{"compound": "vertical BiOCl/In2Se3-tet heterostructure of monolayers", "method": "r²SCAN+rVV10", "interlayer binding energy [meV/Å^2]": 11.2, "interfacial distance [angstrom]": 3.40, "potential step due to the interface dipole [eV]": -0.0334}
{"compound": "film of tetragonal Nb5Te4(110) on hexagonal WB2(10-12)", "method": "r²SCAN+rVV10", "interfacial work of separation [J/m²]": 1.44, "shortest distance across the interface [angstrom]": 2.20, "contact potential difference [eV]": -0.748}